## LiNiCrF$_6$ [P4$_2$nm]
r²SCAN+U results
enthalpy of formation: -2.9 eV/atom

## FeSi-type OsSi [P2$_1$3], temperature: 300, doping: 20
a relaxation time of 10 fs in r²SCAN results
power factor S²σ at optimal electron doping at 300 K for a relaxation time of 10 fs: 55.5 μW/(cm K²)
maximum p-type power factor at 300 K (τ = 10 fs): 24.2 μW/(cm K²)

## Ta$_5$NiGe$_2$ [I4/mcm]
r²SCAN results
theoretical density: 14.34 g cm⁻³
decomposition energy ΔE$_d$ (compound minus competing phases): -27 meV/atom
crystal binding energy relative to isolated atoms: 6.91 eV/atom
total density of states (TDOS) at E$_F$: 0.42 per eV per atom

## NaNiGaF$_6$ [P$\bar{3}$1c]
r²SCAN+U results
volume per atom: 12 A^3/atom